Computed values

Formula  System  Theory  Remark  E_vac − E_CBM [eV]
WTiMoS₆  free-standing 2D crystal, uniaxially strained in-plane by +1%, normal to a shortest lattice vector  DFT-PBE  -  5.8
ordered HfSe₀.₂₅S₀.₇₅Te  free-standing 2D crystal, both in-plane lattice constants changed by +2%  DFT-PBE  -  4.8
GeBiSbTe₄  free-standing 2D crystal  DFT-r2SCAN  doubtful  4.6
GaSBr  sheet  DFT-HSE06  -  4.5
Hf₂PtS₅Se  free-standing 2D crystal, uniaxially strained in-plane by -1%, normal to a shortest lattice vector  HSE06@PBE  doubtful  4.6
MoSTe  free-standing 2D crystal, both in-plane lattice constants changed by +2%  DFT-PBEsol  doubtful  3.6
ZrNBr  sheet  RPBE  -  4.6
BiGaTe3  sheet, on the lattice of BiSbTe3  rSCAN  doubtful  4.4
AlBAs₂  free-standing 2D crystal, lattice parameters set to AlBP₂ values  DFT-r2SCAN  -  3.4
ordered GaTe₀.₅Se₀.₅  free-standing 2D crystal, uniaxial ε = +1% along the shortest lattice translation  DFT-r2SCAN  doubtful  4.3
ordered HfS₁.₅Se₀.₅  free-standing 2D crystal  DFT-PBE  -  5.1
Zr2SnPtS8  sheet, on the lattice of Zr2SnPtSe8  PW91  -  5.5
GeSe  free-standing 2D crystal, both in-plane lattice constants changed by +3%  MS2  -  3.6
BiSbTe₃  free-standing 2D crystal  DFT-PBEsol  -  4.4
GaTe  free-standing 2D crystal  HSE06@PBE  -  3.5
PbP  sheet  r2SCAN+D3(BJ)  -  4.7